Computed values

Si3H8 adsorbed on the N(CH3)2-precovered, Si-terminated C54-TiSi2(111) surface (3.7 N(CH3)2/nm²), 1.36 nm² cell by rev-vdW-DF2 (remark: an adsorbed state may be short-lived; it may split as it lands) → longest Si-H bond length within the adsorbate 1.50 Å, Si-Si bond length within the adsorbate 2.35 Å